First-principles data

formula & space group & functional & cell volume per atom [A^3/atom] \\
\hline
CsSnS3 & P-1 & r2SCAN+rVV10 & 30.2 \\
half-Heusler ScRhTe & - & r²SCAN & 20.6 \\
HgZnTeS & R3m, no. 160 & r2SCAN+rVV10 & 26.7 \\
Al3O3N & R-3m & r²SCAN & 9.1 \\